First-principles data

At the r²SCAN on HSE06 geometries level, the Ti_Zr defect in monoclinic ZrO2 (P21/c, No. 14) (charge -2, spin 1, about C1 symmetry, nucleus: O with 2 Zr at 1.98 to 2.06 Å and 1 Ti at 2.15 Å, 2.15 Å from the atom with the most spin) shows a quadrupole coupling eQVzz/h of ¹⁷O of -0.62 MHz and a net spin on the atom (in its Voronoi cell) of 0.036 electrons.
According to HSE06-D3//r²SCAN+rVV10, (3-dimethylaminopropyl)dimethylindium adsorbed on bare β-Ga2O3(010) (coverage 0.73 per nm², intact) (remark: not checked against measurements; partly dissociated, with a bond stretched by over 18%; the surface is metastable, as it has a lower form; at best metastable, as a reacted form is lower in r2SCAN+rVV10) has an adsorption energy (negative if bound) of -3.25 eV.
According to HSE06, the Cr_Si defect in 4H-SiC (P63mc, No. 186) (most stable geometry for each charge state) (remark: not checked against measurements) has a change in formation energy at a hydrostatic volume change of -1.5% (charge +1, Fermi level at the valence band top) of 23 meV, a change in formation energy at a hydrostatic volume change of +1.5% (charge +1, Fermi level at the valence band top) of -23 meV, a change in formation energy at -2% biaxial strain in the (001) plane (charge +1, Fermi level at the valence band top) of 126 meV and a change in formation energy at -1% strain under uniaxial stress along [100] in the most favourable orientation (charge +1, Fermi level at the valence band top) of 69 meV.
According to RPBE, diffusion of the N self-interstitial along the (11-22) twin boundary in WC-type TaN (remark: not checked against measurements) has a segregation energy from the same defect in bulk TaN (negative if bound) of -4.79 eV.